DFT results

compound, space group, functional, remark, net magnetic moment μ [Bohr magnetons per atom]
Zr2V3Fe, R-3m, r2SCAN, -, 0.18
LiPtAl2, No. 225, r2SCAN, -, 0.00
eta-W4Co2C, -, r2SCAN, -, 0.27
Y4Co3Cu, No. 25, PBEsol, the magnetic order is undecided, 0.00
MgTe2O5, Pbcn, PBE0, -, 0.00
SrBi2O6, P-31m, HSE06, -, 0.00
CuMg2InSe4, No. 121, r2SCAN, -, 0.00
spinel ZnIn2O4, -, r2SCAN, -, 0.00
Hf2NbIn, No. 225, r2SCAN, -, 0.00
MgNi3B, No. 221, r2SCAN, the magnetic order is undecided, 0.11
LaBi5O9, No. 8, r²SCAN+rVV10, -, 0.00
YNiIn2, Cmcm, r²SCAN+rVV10, -, 0.00
CaPtIn2, No. 63, r2SCAN, -, 0.00
Ca2ScO3, No. 71, r2SCAN, -, 0.00
luzonite-type In0.25Ga0.75P, -, HSE06, -, 0.00
PtVO4, No. 109, r²SCAN+U, -, 0.00